Simulation summary

compound & case & method & remark & result \\
\hline
Zn atom at the [1$\bar{2}$10]-axis symmetric tilt grain boundary on the (10$\bar{1}$3) plane of hcp Ru & solute coverage of one atom per 0.67 nm² & r²SCAN & not checked against measurements; the host has moments that may be an artifact & free-surface segregation energy from a substitutional site in bulk Ru (negative if bound) (solute at its most stable site on either fracture surface) -1.68 eV \\
copper at the coincidence-lattice interface between Ru(0001) and the N-terminated (0001) face of WC-type TaN & area per solute 1.01 nm², supercell with 16:13 surface cells, rotation angle 13.9°, in-plane strains in TaN of 2.2% and 2.2% & r²SCAN & not checked against measurements; an idealized interface, with no sites tried inside the TaN; the fracture surfaces are metastable & free-surface segregation energy from a substitutional site in bulk Ru (negative if bound) (solute on the Ru fracture surface) -0.85 eV \\
W at the Ru(0001)/TiN(001) coincidence interface & area per solute 1.01 nm², supercell with 16:11 surface cells, rotation angle 4.3°, in-plane strains in TiN of 3.1% and -0.2% & r²SCAN & not checked against measurements; an idealized interface, with no sites tried inside the TiN & free-surface segregation energy from a substitutional site in bulk Ru (negative if bound) (solute on the TiN fracture surface) 5.26 eV \\